Calculated properties

Q: What does PBEsol give for the Ni_Au defect (4-fold site) in InAu7Ge2 in I4/mmm, no. 139 (7.14% Ni)?
A: The density of states within about 0.4 eV of the Fermi level is 0.382 states/eV per atom.

Q: What does HSE06 give for the Pt_Sr⁰ defect in Sr2HfPtO6 in C2/m, no. 12 (30-atom cell)?
A: The calculated widest gap near the Fermi level is 2.146 eV and the calculated gap between filled and empty levels is 2.146 eV.